Crystal & Space group & Case & Method & Remark & E$_{surf}$ [J/m^2] \\
\hline
ordered Mg$_{0.5}$Cd$_{0.5}$Ga$_2$S$_4$ & P-4, No. 81 & (1 0 1) slab & r²SCAN & may be polar & 0.58 \\
TaWB & P4/mbm & (001) surface & r²SCAN & - & 2.98 \\
Mg3Ga2S6 & R3 & (11-20) surface & r²SCAN & - & 0.52 \\
Pd2Se & Pnma & (301) surface & r²SCAN & - & 0.56 \\
Tl$_3$BSe$_2$S & P2$_1$/m, No. 11 & (0 3 2) slab & r2SCAN+rVV10 & - & 0.28 \\
ScSbTe & Pnma, No. 62 & (2 1 0) slab & r2SCAN+rVV10 & - & 0.71 \\
Mo$_5$Ge$_3$ & I4/mcm, No. 140 & (1 1 2) slab & r²SCAN & - & 1.81 \\
V$_3$Te & Pm-3n, No. 223 & (2 2 1) slab & r²SCAN & - & 1.92 \\
MoBe & Pm-3m, No. 221 & (2 1 1) slab & r²SCAN & - & 1.33 \\
SrCuO$_2$(O$_2$) & P-1, No. 2 & (1 0 0) slab & r2SCAN+U & - & 0.47 \\
V5C2 & C2/m & (152) surface & r²SCAN & - & 3.07 \\
Zr$_3$GeC & Cmcm, No. 63 & (0 1 0) slab & r²SCAN & - & 1.85 \\
Hf$_2$Ga & I4/mcm, No. 140 & (3 3 2) slab & r²SCAN & - & 2.04 \\
chalcopyrite ZnSnSb$_2$ & - & (1 1 6) slab & r2SCAN+rVV10 & - & 0.67 \\
ErNi4P2(110) & P42/mnm & no spin & r²SCAN & - & 1.93 \\
ordered Hf$_{0.5}$Ti$_{0.5}$Ir$_3$ & P4/mmm, No. 123 & (1 1 1) slab & r²SCAN & - & 2.93 \\
Tm$_2$MgGe$_2$ & P4/mbm, No. 127 & (2 0 1) slab & r²SCAN & - & 1.32 \\
PbAl4O8 & C2/m & (001) surface & r²SCAN & - & 1.23 \\
LaCu$_2$Ga$_5$ & Immm, No. 71 & (1 0 0) slab & r²SCAN & - & 0.90 \\
ScTi$_4$N$_5$ & C2/m, No. 12 & (1 0 1) slab & r²SCAN & - & 1.50 \\
Ce$_2$Sb & I4/mmm, No. 139 & (1 0 0) slab & r²SCAN & - & 0.98 \\
RuCu$_2$Ga$_7$ & P4/mnc, No. 128 & (1 1 1) slab & r²SCAN & - & 1.03 \\
ordered Y$_5$Ge$_{1.5}$Si$_{1.5}$ & P-62m, No. 189 & (11-22) slab & r²SCAN & - & 1.26 \\
WMn$_3$B$_4$ & Pm, No. 6 & (0 1 2) slab & r²SCAN & - & 2.58 \\
ZrTi$_2$N & Cmmm, No. 65 & (1 1 0) slab & r²SCAN & - & 2.38 \\
PrPd2Sn4 & Pnma & (301) surface & r2SCAN+rVV10 & perhaps lowered by a distortion & 0.84 \\
CdInAsS & Pca2$_1$, No. 29 & (1 2 0) slab & r²SCAN & - & 0.45 \\
Mg$_4$CoNi$_2$C$_5$ & P-1, No. 2 & (0 1 1) slab & r2SCAN+rVV10 & may be polar & 1.25 \\
CaAg4Al8 & I4/mmm & (101) surface & r²SCAN & - & 0.88 \\
Ta$_2$N & P-31m, No. 162 & (0001) slab & r²SCAN & - & 2.82 \\
Ti$_{11}$O$_{18}$ & P1, No. 1 & (1 0 1) slab & r²SCAN & - & 1.20 \\
Li$_3$MgAu$_2$ & P-3m1, No. 164 & (0001) slab & r²SCAN & - & 0.63 \\